1. trigonal ZnCuTe2 in P3m1, no. 156, (11-20) facet, film thickness 8.3 Å: DFT (PBEsol) theoretical band gap 0.0 eV
2. BaH2O7Br2 in C2/c, neutral Ar interstitial, 24-atom cell, from the pure elements: hybrid DFT (HSE06) formation energy 1.2 eV